{"compound": "triclinic Cu₃Nb₂O₈", "space_group": "P1̄, No. 2", "method": "DFT (r2SCAN)", "remark": "not the ground state", "magnetization M [μB per atom]": 0.23}
{"compound": "CrMn2Ga", "space_group": "P4/mmm", "system": "(110) surface, 4.0 Å film", "method": "DFT-PBEsol", "remark": "doubtful", "magnetization M [μB per atom]": 0.72}
{"compound": "orthorhombic Cr₃Au₅", "space_group": "Cmmm, No. 65", "method": "DFT (r2SCAN)", "remark": "not the ground state", "magnetization M [μB per atom]": 1.61}
{"compound": "rhombohedral KGdTe₂(101̄0)", "space_group": "R3̄m, No. 166", "system": "7.7-Å-thick slab", "method": "DFT (r2SCAN)", "magnetization M [μB per atom]": 1.75}
{"compound": "monoclinic Ni₇Zn₃", "space_group": "C2/m, No. 12", "method": "DFT (LDA)", "magnetization M [μB per atom]": 0.16}
{"compound": "Ti3Cu2In3", "space_group": "P-62m", "method": "r2SCAN+rVV10", "magnetization M [μB per atom]": 0.12}
{"compound": "triclinic CuV₂F₁₂", "space_group": "P1̄, No. 2", "method": "BEEF-vdW", "magnetization M [μB per atom]": 0.07}
{"compound": "tetragonal CrZn₄", "space_group": "I4/m, No. 87", "method": "DFT (r2SCAN)", "magnetization M [μB per atom]": 0.76}
{"compound": "L21 MnFe₂Ge(110)", "system": "7.9-Å-thick slab", "method": "DFT (r2SCAN)", "magnetization M [μB per atom]": 1.83}
{"compound": "rhombohedral Fe₃Pt(0001)", "space_group": "R3̄m, No. 166", "system": "3.4-Å-thick slab", "method": "hybrid DFT (HSE06)", "magnetization M [μB per atom]": 2.45}
{"compound": "KSmPdO3", "space_group": "C2/m", "system": "(100) surface, 6.3 Å film", "method": "PBEsol+SOC", "magnetization M [μB per atom]": 0.83}
{"compound": "orthorhombic ZnVO₃(010)", "space_group": "Cmcm, No. 63", "system": "5.1-Å-thick slab", "method": "HSEsol", "magnetization M [μB per atom]": 0.20}
{"compound": "HfRhSi", "system": "(100) slab, ca. 13 Å thick, outermost hafnium exchanged for niobium", "method": "MS-PBEl", "magnetization M [μB per atom]": 0.07}
{"compound": "Sc2Fe3Cu", "space_group": "P63/mmc", "system": "(10-10) surface, 4.2 Å film", "method": "DFT-PBEsol", "magnetization M [μB per atom]": 0.99}
{"compound": "tetragonal LuMnRuSi₂", "space_group": "I4̄m2, No. 119", "method": "hybrid DFT (HSE06)", "magnetization M [μB per atom]": 0.59}
{"compound": "cubic Rb₂AgNiF₆(110)", "space_group": "Fm3̄m, No. 225", "system": "11.9-Å-thick slab", "method": "r2SCAN+rVV10", "magnetization M [μB per atom]": 0.10}
{"compound": "trigonal Mn₂Ga₂Si(0001)", "space_group": "P3̄m1, No. 164", "system": "10.0-Å-thick slab", "method": "HSEsol", "magnetization M [μB per atom]": 1.47}
{"compound": "rhombohedral RuTlF₆(112̄0)", "space_group": "R3̄m, No. 166", "system": "7.7-Å-thick slab", "method": "DFT (r2SCAN)", "magnetization M [μB per atom]": 0.38}
{"compound": "tetragonal Rh₅Ni₄(101)", "space_group": "I4/mmm, No. 139", "system": "13.2-Å-thick slab", "method": "DFT (r2SCAN)", "magnetization M [μB per atom]": 0.91}
{"compound": "orthorhombic ordered ZrFe₄Si₁.₅Ge₀.₅", "space_group": "Amm2, No. 38", "method": "HISS", "magnetization M [μB per atom]": 1.62}
{"compound": "Sc5CoNi4", "space_group": "P4/mmm", "system": "(110) surface, 4.4 Å film", "method": "hybrid DFT (HSE06)", "magnetization M [μB per atom]": 0.07}
{"compound": "Fe₄CoSi", "system": "(101) slab, approximately 11 Å thick, indexed in the ordered unit cell, with Mn on the outermost Fe sites", "method": "AM05", "magnetization M [μB per atom]": 1.81}
{"compound": "monoclinic Pt₂Ni₅(100)", "space_group": "C2/m, No. 12", "system": "11.9-Å-thick slab", "method": "DFT-PBEsol", "magnetization M [μB per atom]": 0.62}
{"compound": "monoclinic IrNi₅(010)", "space_group": "Cm, No. 8", "system": "7.6-Å-thick slab", "method": "hybrid DFT (HSE06)", "magnetization M [μB per atom]": 0.91}